Computed values

We ran PET-MAD-S 1.6 (machine-learned potential) on TaNbGaC (space group Pc) (2 + 2 superlattice) and found that its enthalpy of formation is -0.61 eV/atom.
When tetragonal Sn$_{4}$MnOs (space group I422, No. 97) is calculated with SevenNet-0 (machine-learned potential), the enthalpy of formation is 0.00 eV/atom.